DFT-r2SCAN predicts that Zr3HfC4 (space group Pm-3m) has a plasma energy of 3.1 eV, a root mean square Fermi speed of 0.64 ×10⁶ m/s, a states of both spins at Fermi level of 0.12 per eV per atom, an electron phonon coupling lambda of 0.18, a transport electron phonon coupling of 0.20 and a phonon energy below which half of the transport coupling lies of 55 meV. r2SCAN with spin–orbit coupling predicts that holes in Bi2CdSr (space group I4/mmm) (remark: The undoped crystal's own electrons and holes change the coefficient by 10 μV/K or more up to 10²⁰ per cm³ at 300 K, up to 10²¹ at 600 K and up to 10²¹ at 900 K, and the second set's often at heavier doping and lower temperature too. Those values, of which some even have their sign reversed, hang on the overlap, and on giving electrons and holes the same relaxation time. r2SCAN can close a real gap. HSE06 gives these bands no gap) has a Seebeck coefficient at 300 K (doping 1e+18 per cm³) of -90 μV/K, a Seebeck coefficient at 300 K (doping 1e+19 per cm³) of -90 μV/K, a Seebeck coefficient at 300 K (doping 1e+20 per cm³) of -91 μV/K and a Seebeck coefficient at 300 K (doping 1e+21 per cm³) of 45 μV/K.